At the transition-state theory on HSE06-D3(BJ)//r2SCAN+rVV10 (no better than guessing on published processes) level, the initial uptake of dicarbonyl(cyclopentadienyl)(ethyl)ruthenium with no inhibitor on a-Si3N4 with 4.3×10¹⁴ cm⁻² NH2 and 4.3×10¹⁴ cm⁻² NH versus a-SiO2 with 4.1×10¹⁴ cm⁻² OH (precursor at 10 Pa) (remark: r2SCAN+rVV10 missed its lab check on sticking probabilities; first steps on ideal surfaces, not a film's selectivity; one patch of a glass that a learned potential made; the limits are for a further step that takes 1 s or no time; the slab has a lower form; this approach missed its lab check on selectivity; uptake on SiO2 is rough) shows a lower bound of log10 of the Si3N4-to-SiO2 uptake-rate ratio at 350 °C of -6.4 and an upper limit of the common logarithm of the ratio of the uptake rate on Si3N4 to that on SiO2 at 350 °C of -3.9.